Simulation summary

r2SCAN predicts that a Va_{Ba}[0] center in barium zirconium chromium oxide Ba2ZrCrO6 (I4/mmm) (30-atom simulation cell) has a mean outward shift of the defect site's first shell of neighbours of 0.031 Å and a largest shift of a host atom of 0.152 Å. PBEsol predicts that the (110) surface of V8Ir (I4/mmm) (12.6 Å film) has a work function of 4.85 eV.